Relaxed structures from a DFT study of Sn on Si's site near the interface of pseudomorphic Si0.75Ge0.25 on Si(001)

They can include metastable forms and reference structures, such as a clean host or a free molecule. Learned potentials proposed many of the starting structures, and made any amorphous part.

A periodic cell (Ge30Si209Sn), relaxed in HSE06:
240
Lattice="12.174 0 0 0 12.174 0 0 0 32.9198" pbc="T T T"
Si 7.914 0.599 0.68
Si 11.564 1.855 0.686
Si 3.038 3.032 0.705
Si 6.678 4.288 0.683
Ge 10.343 5.475 0.708
Si 1.83 6.684 0.703
Si 5.469 7.927 0.701
Ge 9.12 9.135 0.708
Ge 0.63 10.307 0.685
Si 4.27 11.565 0.708
Si 6.106 6.11 2.047
Ge 0.013 0.026 2.08
Si 3.661 1.215 2.072
Ge 7.31 2.444 2.075
Si 10.971 3.634 2.098
Si 2.406 4.85 2.054
Si 9.751 7.309 2.113
Si 1.232 8.478 2.102
Si 4.855 9.739 2.079
Si 8.469 10.98 2.08
Ge 4.249 5.497 3.432
Si 7.91 6.711 3.429
Si 1.867 0.61 3.457
Si 5.469 1.797 3.454
Si 9.165 3.032 3.467
Si 0.604 4.276 3.453
Si 11.582 7.891 3.467
Si 3.04 9.136 3.459
Si 6.667 10.355 3.451
Ge 10.305 11.569 3.489
Si 6.088 0.003 4.83
Ge 8.533 4.879 4.845
Si 0.006 6.077 4.848
Si 3.609 7.32 4.834
Si 7.29 8.519 4.776
Si 10.973 9.706 4.815
Si 2.468 10.975 4.815
Si 9.722 1.249 4.883
Ge 1.214 2.433 4.859
Ge 4.87 3.626 4.871
Si 7.888 0.649 6.209
Si 10.384 5.464 6.241
Si 1.822 6.681 6.218
Ge 5.479 7.885 6.197
Ge 9.13 9.082 6.186
Ge 0.619 10.363 6.209
Si 4.261 11.618 6.191
Si 11.538 1.822 6.257
Si 3.031 3.048 6.279
Si 6.709 4.253 6.257
Si 12.17 0.02 7.627
Si 3.657 1.224 7.613
Si 7.304 2.44 7.613
Si 10.966 3.647 7.621
Si 2.428 4.877 7.616
Si 6.08 6.053 7.617
Si 9.713 7.25 7.599
Si 1.208 8.497 7.574
Ge 4.881 9.789 7.592
Ge 8.545 10.986 7.595
Si 1.829 0.615 8.968
Si 5.476 1.857 8.975
Si 9.139 3.023 8.975
Si 0.613 4.265 8.991
Si 4.261 5.444 8.978
Si 7.904 6.649 8.964
Ge 11.54 7.923 8.98
Ge 3.006 9.141 8.997
Si 6.718 10.373 8.98
Si 10.377 11.576 9.018
Si 1.242 2.432 10.33
Si 8.503 4.833 10.324
Ge 7.329 8.526 10.347
Ge 6.117 0.03 10.374
Si 9.729 1.211 10.361
Si 4.864 3.648 10.374
Si 0.008 6.086 10.355
Ge 3.663 7.263 10.404
Si 10.956 9.765 10.406
Si 2.376 10.986 10.37
Ge 11.587 1.795 11.741
Si 3.027 3.027 11.722
Si 6.715 4.241 11.716
Ge 10.319 5.509 11.729
Si 7.951 0.628 11.787
Si 1.781 6.687 11.757
Si 5.52 7.898 11.761
Si 9.142 9.164 11.775
Si 0.61 10.344 11.768
Ge 4.22 11.577 11.764
Si 2.312 4.819 13.046
Si 3.6 1.241 13.15
Si 7.308 2.449 13.128
Si 6.231 6.101 13.058
Si 9.727 7.349 13.141
Si 1.252 8.53 13.125
Ge 10.92 3.648 13.176
Ge 4.889 9.71 13.188
Si 8.533 10.971 13.153
Si 0.007 12.134 13.163
Si 1.815 0.591 14.522
Ge 5.48 1.783 14.532
Si 9.069 3.061 14.543
Si 0.602 4.252 14.521
Sn 4.261 5.479 14.527
Si 7.951 6.707 14.527
Ge 11.573 7.961 14.514
Si 10.353 11.556 14.521
Si 3.014 9.15 14.561
Si 6.745 10.341 14.556
Ge 9.716 1.217 15.918
Ge 1.227 2.43 15.924
Si 8.512 4.881 15.913
Ge 0.02 6.082 15.932
Si 7.318 8.511 15.908
Si 10.945 9.777 15.932
Si 2.421 10.973 15.909
Si 6.094 12.12 15.932
Si 4.916 3.55 16.028
Si 3.615 7.427 16.014
Si 7.88 0.59 17.316
Si 11.556 1.831 17.322
Si 3.064 3.025 17.343
Si 6.725 4.257 17.32
Si 10.326 5.466 17.299
Si 1.836 6.72 17.35
Si 5.498 7.946 17.305
Si 9.13 9.128 17.285
Si 0.604 10.363 17.287
Si 4.251 11.553 17.283
Si 12.171 0 18.666
Si 3.652 1.192 18.677
Si 7.319 2.429 18.677
Si 10.949 3.655 18.67
Si 2.448 4.871 18.674
Si 6.084 6.095 18.653
Si 9.737 7.305 18.652
Si 1.2 8.544 18.676
Si 4.876 9.753 18.672
Si 8.515 10.944 18.663
Si 1.823 0.598 20.031
Si 5.481 1.825 20.025
Si 9.137 3.034 20.038
Si 0.61 4.265 20.019
Si 4.269 5.483 20.028
Si 7.91 6.701 20.014
Si 11.553 7.919 20.026
Si 3.042 9.136 20.022
Si 6.695 10.356 20.034
Si 10.344 11.56 20.02
Si 6.093 0.007 21.391
Si 9.745 1.209 21.389
Si 1.218 2.435 21.378
Si 4.872 3.652 21.382
Si 8.519 4.872 21.377
Si -0.001 6.09 21.378
Si 3.65 7.309 21.381
Si 7.3 8.521 21.383
Si 10.947 9.74 21.387
Si 2.433 10.953 21.391
Si 7.917 0.609 22.748
Si 11.57 1.824 22.742
Si 3.043 3.046 22.737
Si 6.698 4.261 22.74
Si 10.347 5.479 22.736
Si 1.824 6.698 22.738
Si 5.476 7.914 22.741
Si 9.124 9.131 22.745
Si 0.604 10.344 22.743
Si 4.262 11.568 22.742
Si 0.001 -0.001 24.102
Si 3.651 1.221 24.098
Si 7.307 2.437 24.101
Si 10.956 3.652 24.096
Si 2.433 4.871 24.096
Si 6.086 6.087 24.098
Si 9.738 7.303 24.098
Si 1.214 8.52 24.101
Si 4.87 9.741 24.099
Si 8.52 10.957 24.106
Si 1.827 0.611 25.457
Si 5.478 1.827 25.455
Si 9.132 3.044 25.458
Si 0.607 4.263 25.455
Si 4.259 5.478 25.453
Si 7.913 6.694 25.456
Si 11.563 7.912 25.459
Si 3.042 9.133 25.454
Si 6.693 10.347 25.46
Si 10.348 11.566 25.46
Si 6.083 0.001 26.815
Si 9.739 1.219 26.819
Si 1.217 2.438 26.815
Si 4.868 3.652 26.812
Si 8.519 4.867 26.816
Si 12.172 6.086 26.817
Si 3.651 7.305 26.809
Si 7.306 8.52 26.814
Si 10.957 9.739 26.817
Si 2.436 10.959 26.814
Si 7.909 0.609 28.173
Si 11.567 1.831 28.176
Si 3.045 3.046 28.172
Si 6.691 4.257 28.173
Si 10.344 5.474 28.174
Si 1.827 6.699 28.17
Si 5.478 7.909 28.166
Si 9.13 9.132 28.174
Si 0.611 10.35 28.171
Si 4.258 11.567 28.175
Si 0.005 0.002 29.529
Si 3.651 1.222 29.534
Si 7.298 2.431 29.534
Si 10.956 3.654 29.54
Si 2.437 4.874 29.528
Si 6.078 6.084 29.528
Si 9.733 7.301 29.527
Si 1.222 8.525 29.529
Si 4.872 9.735 29.522
Si 8.52 10.96 29.532
Si 1.828 0.61 30.892
Si 5.473 1.827 30.9
Si 9.123 3.039 30.891
Si 0.616 4.266 30.89
Si 4.256 5.48 30.896
Si 7.901 6.696 30.881
Si 11.564 7.908 30.875
Si 3.054 9.125 30.887
Si 6.691 10.349 30.886
Si 10.351 11.574 30.883
Si 8.493 4.866 32.233
Si 0.02 6.099 32.241
Si 7.274 8.515 32.238
Si 10.953 9.735 32.215
Si 2.475 10.961 32.235
Si 9.742 1.218 32.255
Si 1.22 2.438 32.251
Si 4.855 3.654 32.26
Si 3.65 7.304 32.263
Si 6.086 12.17 32.254

A periodic cell (Ge60Si419Sn), relaxed in HSE06:
480
Lattice="12.174 12.174 0 -12.174 12.174 0 0 0 32.9198" pbc="T T T"
Si -0.61 1.856 0.688
Ge -1.83 5.476 0.71
Si 1.83 6.684 0.705
Si -6.706 7.927 0.702
Si 5.469 7.927 0.703
Ge -3.054 9.136 0.71
Ge 9.12 9.135 0.71
Ge 0.63 10.308 0.687
Si -7.905 11.566 0.711
Si 4.271 11.565 0.711
Si -4.26 12.773 0.683
Si 7.914 12.773 0.682
Si -0.61 14.029 0.688
Si -9.137 15.205 0.708
Si 3.037 15.205 0.707
Si -5.495 16.462 0.685
Si 6.678 16.462 0.685
Ge -1.831 17.648 0.71
Si 1.83 18.857 0.705
Ge 0.63 22.482 0.686
Si -6.068 6.11 2.049
Si 6.106 6.11 2.05
Ge 0.013 0.026 2.083
Si -1.204 3.634 2.1
Si 2.405 4.849 2.056
Si -2.423 7.31 2.117
Si 1.231 8.478 2.105
Si -7.319 9.739 2.082
Si 4.856 9.739 2.083
Si -3.704 10.98 2.083
Si 8.469 10.98 2.083
Ge 0.013 12.2 2.083
Si -8.515 13.389 2.076
Si 3.661 13.389 2.074
Ge -4.864 14.618 2.079
Ge 7.309 14.618 2.077
Si -1.204 15.806 2.102
Si 2.406 17.023 2.056
Si -2.423 19.482 2.115
Si 1.232 20.652 2.104
Ge 4.248 5.497 3.434
Si -4.264 6.712 3.432
Ge 4.248 17.671 3.435
Si -4.263 18.885 3.432
Si -3.01 3.032 3.47
Si 0.603 4.276 3.456
Si -0.592 7.894 3.474
Si -9.134 9.136 3.462
Si 3.04 9.136 3.463
Si -5.507 10.355 3.454
Si 6.668 10.354 3.457
Ge -1.869 11.569 3.494
Ge 10.304 11.569 3.493
Si -10.309 12.785 3.464
Si 1.867 12.784 3.461
Si -6.705 13.97 3.458
Si 5.469 13.971 3.457
Si -3.009 15.203 3.474
Si 0.604 16.449 3.456
Si -0.592 20.065 3.469
Ge -3.642 4.879 4.849
Si 3.609 7.319 4.837
Si -4.884 8.519 4.78
Si 7.294 8.517 4.783
Si -1.2 9.709 4.825
Si -9.706 10.974 4.819
Si 2.468 10.976 4.819
Si -6.086 12.176 4.834
Si 6.088 12.178 4.835
Si 3.609 19.494 4.837
Si -1.201 21.879 4.819
Ge 1.209 2.435 4.866
Si 0.004 6.077 4.853
Si -2.454 13.419 4.893
Si 9.72 13.423 4.887
Ge 1.214 14.607 4.863
Ge -7.305 15.8 4.874
Ge 4.869 15.799 4.875
Ge -3.64 17.054 4.85
Si 0.006 18.251 4.852
Si -1.792 5.464 6.248
Si 1.821 6.682 6.221
Ge -6.695 7.885 6.202
Ge 5.479 7.884 6.201
Ge -3.046 9.082 6.193
Ge 0.621 10.37 6.219
Si -7.912 11.617 6.196
Si 4.26 11.618 6.196
Si -4.288 12.815 6.219
Si 7.887 12.823 6.214
Si -1.787 17.638 6.247
Si 1.822 18.855 6.222
Ge -3.038 21.253 6.196
Ge 0.618 22.536 6.213
Si -0.642 1.826 6.267
Si 3.03 3.049 6.283
Si -0.634 13.997 6.264
Si 3.03 15.223 6.284
Si -5.466 16.427 6.261
Si 6.708 16.427 6.262
Si -0.006 0.021 7.63
Si -1.219 3.65 7.635
Si 2.427 4.878 7.62
Si -2.464 7.249 7.606
Si 1.207 8.498 7.578
Ge -7.292 9.788 7.597
Ge 4.88 9.788 7.594
Ge -3.634 10.977 7.611
Ge 8.546 10.985 7.598
Si 0.001 12.203 7.643
Si -8.517 13.399 7.615
Si 3.656 13.399 7.619
Si -4.869 14.614 7.616
Si 7.303 14.615 7.619
Si -1.205 15.822 7.628
Si 2.429 17.052 7.621
Si -6.093 18.226 7.621
Si 6.078 18.226 7.622
Si -2.449 19.421 7.613
Si 1.209 20.671 7.58
Si 0.61 4.266 8.995
Si 4.261 5.444 8.983
Si -4.274 6.647 8.972
Ge -0.636 7.924 8.984
Ge 3.004 9.143 9
Si -5.462 10.357 9.002
Si 6.717 10.372 8.982
Si -1.797 11.576 9.024
Si 10.377 11.576 9.021
Si -10.346 12.791 8.97
Si 1.834 12.805 8.99
Si -6.696 14.03 8.978
Si 5.475 14.031 8.98
Si -3.034 15.197 8.978
Si 9.124 15.204 8.996
Si 0.617 16.44 8.999
Si 4.261 17.618 8.986
Si -4.267 18.822 8.968
Ge -0.619 20.089 9.002
Ge 3.006 21.317 9
Si 1.242 2.432 10.332
Ge 7.329 8.525 10.35
Si -3.666 17.007 10.328
Si -3.694 4.843 10.352
Si 0.003 6.086 10.358
Ge 3.66 7.264 10.408
Ge -4.858 8.502 10.376
Si -1.222 9.763 10.411
Si -9.798 10.987 10.371
Si 2.374 10.986 10.374
Ge -6.055 12.204 10.378
Ge 6.116 12.203 10.376
Si -2.442 13.387 10.366
Si 9.728 13.385 10.366
Si 1.254 14.628 10.358
Si -7.308 15.821 10.378
Si 4.864 15.82 10.381
Si 0.031 18.25 10.384
Ge 3.661 19.44 10.408
Si -1.218 21.939 10.411
Ge -0.587 1.794 11.744
Si 3.028 3.026 11.725
Ge -1.86 5.508 11.733
Ge -0.584 13.971 11.745
Si -5.455 16.416 11.719
Ge -1.852 17.685 11.733
Si 1.776 6.686 11.76
Si -6.673 7.87 11.797
Si 5.519 7.9 11.764
Si -3.036 9.161 11.78
Si 9.141 9.165 11.778
Si 0.606 10.342 11.771
Ge -7.953 11.579 11.764
Ge 4.219 11.577 11.765
Si -4.22 12.803 11.79
Si 7.949 12.802 11.789
Si 3.044 15.231 11.76
Si 6.683 16.429 11.753
Si 1.812 18.847 11.794
Si 0.611 22.517 11.769
Si 2.312 4.818 13.047
Si -2.48 7.337 13.142
Si 1.236 8.524 13.128
Si 3.602 13.416 13.149
Si -4.848 14.629 13.129
Si 7.305 14.623 13.127
Si -5.943 18.277 13.058
Si -2.445 19.525 13.142
Si 1.256 20.704 13.123
Ge -1.255 3.646 13.178
Ge -7.288 9.711 13.186
Ge 4.881 9.711 13.189
Si -3.642 10.97 13.156
Si 8.53 10.973 13.155
Si 0.008 12.135 13.165
Si -8.567 13.415 13.152
Ge -1.217 15.835 13.178
Si 2.448 17.04 13.152
Si 6.095 18.233 13.161
Si 0.01 24.306 13.164
Si 0.604 4.241 14.521
Sn 4.26 5.479 14.527
Si -4.267 6.693 14.53
Ge -0.625 7.948 14.514
Si -1.821 11.556 14.521
Si 10.353 11.556 14.521
Si -10.348 12.742 14.522
Si 1.815 12.768 14.522
Ge -6.683 13.961 14.531
Ge 5.465 14.002 14.53
Si -3.08 15.247 14.542
Si 9.066 15.237 14.544
Si 0.646 16.442 14.526
Si 4.263 17.651 14.53
Si -4.226 18.891 14.528
Ge -0.597 20.133 14.514
Si 3.003 9.148 14.56
Si -5.43 10.338 14.555
Si 6.734 10.362 14.555
Si 3.028 21.28 14.557
Ge 1.233 2.414 15.921
Si -3.664 4.884 15.913
Ge 0.02 6.074 15.93
Si -4.856 8.508 15.909
Si 7.313 8.527 15.905
Si -1.23 9.774 15.93
Si -9.742 10.939 15.907
Si 2.419 10.975 15.906
Si -6.079 12.119 15.93
Si 6.082 12.153 15.929
Ge -2.457 13.394 15.916
Ge 9.715 13.393 15.915
Ge 1.225 14.606 15.925
Si 4.871 15.857 15.926
Si -3.661 17.062 15.911
Ge 0.02 18.254 15.934
Si 3.659 19.467 15.911
Si -1.228 21.95 15.929
Si 3.613 7.427 16.013
Si -7.257 15.724 16.027
Si -0.617 1.828 17.319
Si -1.849 5.464 17.298
Si 1.835 6.718 17.348
Si -6.69 7.914 17.27
Si 5.496 7.95 17.303
Si -3.044 9.127 17.285
Si 9.128 9.131 17.282
Si 0.603 10.363 17.284
Si -7.922 11.548 17.279
Si 4.25 11.559 17.279
Si -4.293 12.765 17.313
Si 7.877 12.768 17.311
Si -0.619 14.006 17.322
Si -9.109 15.195 17.34
Si 3.076 15.231 17.307
Si -5.448 16.433 17.317
Si 6.695 16.449 17.284
Si -1.85 17.641 17.299
Si 1.866 18.877 17.314
Si 0.607 22.533 17.282
Si -6.088 6.095 18.647
Si 6.085 6.097 18.649
Si -2.436 7.304 18.649
Si -7.307 9.731 18.644
Si 3.662 13.39 18.649
Si 7.297 14.616 18.649
Si -2.437 19.48 18.647
Si 1.222 20.706 18.648
Si -1.226 3.654 18.665
Si 2.447 4.869 18.67
Si 1.2 8.544 18.673
Si 4.876 9.758 18.667
Si -3.659 10.944 18.659
Si 8.513 10.948 18.658
Si -0.003 12.175 18.661
Si 12.173 12.171 18.66
Si -8.522 13.362 18.673
Si -4.856 14.604 18.674
Si -1.227 15.83 18.669
Si 2.446 17.045 18.668
Si 0.608 4.264 20.016
Si 4.269 5.483 20.024
Si -4.263 6.7 20.011
Si -0.621 7.919 20.023
Si -9.13 9.133 20.014
Si 3.043 9.139 20.017
Si -5.486 10.341 20.014
Si 6.695 10.357 20.031
Si -1.83 11.56 20.017
Si 10.343 11.56 20.013
Si -10.352 12.771 20.027
Si 1.83 12.787 20.01
Si -6.694 13.996 20.02
Si 5.48 14.003 20.017
Si -3.038 15.208 20.036
Si 9.122 15.214 20.017
Si 0.609 16.44 20.015
Si 4.269 17.657 20.021
Si -4.263 18.876 20.012
Si -0.607 20.087 20.005
Si 1.216 2.435 21.374
Si -3.656 4.872 21.371
Si 0 6.09 21.375
Si 3.651 7.31 21.376
Si -4.874 8.521 21.377
Si 7.301 8.522 21.379
Si -1.227 9.741 21.384
Si -9.74 10.95 21.384
Si 2.437 10.964 21.376
Si -6.085 12.17 21.377
Si 6.092 12.184 21.384
Si -2.43 13.382 21.386
Si 9.736 13.388 21.373
Si 1.218 14.611 21.372
Si -7.302 15.825 21.378
Si 4.872 15.828 21.377
Si -3.655 17.046 21.374
Si 0 18.265 21.372
Si 3.651 19.481 21.375
Si -1.219 21.909 21.371
Si -0.611 1.826 22.732
Si 3.042 3.046 22.733
Si -1.828 5.478 22.731
Si 1.825 6.699 22.735
Si -6.698 7.914 22.736
Si 5.476 7.914 22.737
Si -3.051 9.132 22.741
Si 9.13 9.129 22.735
Si 0.608 10.35 22.733
Si -7.913 11.566 22.737
Si 4.262 11.571 22.736
Si -4.261 12.777 22.739
Si 7.917 12.785 22.741
Si -0.604 13.998 22.737
Si 3.043 15.221 22.733
Si -5.478 16.435 22.737
Si 6.697 16.435 22.736
Si -1.827 17.654 22.731
Si 1.825 18.872 22.734
Si 0.604 22.517 22.736
Si -0.002 0 24.092
Si -1.219 3.653 24.092
Si 2.433 4.872 24.092
Si -6.088 6.087 24.094
Si 6.085 6.087 24.095
Si -2.436 7.303 24.093
Si 1.216 8.525 24.093
Si -7.305 9.74 24.095
Si 4.87 9.742 24.093
Si -3.655 10.956 24.102
Si 8.523 10.956 24.096
Si 0.002 12.174 24.098
Si -8.523 13.394 24.092
Si 3.651 13.396 24.094
Si -4.869 14.607 24.094
Si 7.307 14.611 24.097
Si -1.218 15.827 24.091
Si 2.433 17.045 24.092
Si -2.435 19.477 24.094
Si 1.214 20.694 24.096
Si -3.043 3.044 25.455
Si 0.607 4.263 25.451
Si 4.259 5.478 25.451
Si -4.261 6.694 25.453
Si -0.611 7.914 25.452
Si -9.132 9.133 25.451
Si 3.043 9.134 25.451
Si -5.482 10.347 25.457
Si 6.695 10.347 25.453
Si -1.826 11.566 25.457
Si 10.348 11.566 25.455
Si -10.35 12.785 25.451
Si 1.827 12.786 25.455
Si -6.697 14 25.451
Si 5.478 14.001 25.452
Si -3.043 15.215 25.452
Si 0.607 16.437 25.452
Si 4.259 17.652 25.451
Si -4.261 18.867 25.452
Si -0.611 20.086 25.455
Si 1.216 2.438 26.811
Si -3.655 4.867 26.814
Si -0.002 6.088 26.813
Si 3.651 7.306 26.807
Si -4.868 8.52 26.812
Si 7.306 8.52 26.81
Si -1.217 9.739 26.814
Si -9.74 10.96 26.809
Si 2.436 10.96 26.811
Si -6.091 12.174 26.813
Si 6.085 12.174 26.811
Si -2.435 13.393 26.816
Si 9.739 13.393 26.816
Si 1.217 14.612 26.813
Si -7.306 15.825 26.809
Si 4.869 15.826 26.809
Si -3.655 17.04 26.812
Si -0.003 18.26 26.815
Si 3.65 19.479 26.807
Si -1.217 21.914 26.813
Si -0.607 1.83 28.174
Si 3.044 3.046 28.17
Si -1.829 5.475 28.171
Si 1.827 6.699 28.168
Si -6.696 7.909 28.165
Si 5.478 7.91 28.164
Si -3.044 9.132 28.172
Si 9.13 9.132 28.172
Si 0.611 10.35 28.169
Si -7.917 11.568 28.173
Si 4.259 11.567 28.173
Si -4.266 12.783 28.171
Si 7.909 12.783 28.171
Si -0.607 14.004 28.175
Si 3.045 15.22 28.17
Si -5.483 16.431 28.171
Si 6.691 16.432 28.172
Si -1.83 17.647 28.171
Si 1.827 18.872 28.169
Si 0.611 22.524 28.169
Si -1.218 3.654 29.538
Si 2.436 4.874 29.527
Si 6.078 6.083 29.527
Si -2.441 7.301 29.526
Si 1.221 8.525 29.528
Si -7.302 9.735 29.521
Si 4.872 9.735 29.521
Si -3.654 10.96 29.532
Si 8.52 10.96 29.531
Si -12.169 12.176 29.528
Si 0.005 12.176 29.528
Si -8.523 13.396 29.533
Si 3.652 13.395 29.533
Si -4.877 14.605 29.533
Si 7.298 14.605 29.533
Si -1.219 15.827 29.539
Si 2.436 17.048 29.527
Si 6.078 18.258 29.527
Si -2.441 19.475 29.525
Si 1.221 20.699 29.528
Si 0.616 4.265 30.89
Si 4.255 5.48 30.897
Si -4.273 6.696 30.881
Si -0.61 7.908 30.875
Si -9.12 9.125 30.887
Si 3.054 9.125 30.887
Si -5.484 10.35 30.886
Si 6.691 10.349 30.886
Si -1.823 11.574 30.884
Si 10.351 11.574 30.883
Si -10.347 12.784 30.892
Si 1.828 12.784 30.892
Si -6.701 14.001 30.901
Si 5.473 14.001 30.9
Si -3.051 15.213 30.891
Si 9.124 15.213 30.891
Si 0.616 16.439 30.89
Si 4.255 17.654 30.897
Si -4.273 18.87 30.881
Si -0.61 20.082 30.875
Si -3.68 4.867 32.234
Si 0.02 6.099 32.242
Si -4.901 8.515 32.238
Si 7.273 8.515 32.238
Si -1.221 9.735 32.216
Si -9.699 10.961 32.236
Si 2.475 10.96 32.236
Si -3.681 17.04 32.234
Si 0.02 18.272 32.242
Si -1.221 21.909 32.216
Si 1.22 2.438 32.251
Si 3.649 7.304 32.264
Si -6.089 12.171 32.255
Si 6.086 12.17 32.254
Si -2.432 13.392 32.256
Si 9.742 13.392 32.256
Si 1.22 14.612 32.251
Si -7.319 15.828 32.261
Si 4.855 15.828 32.26
Si 3.649 19.478 32.263
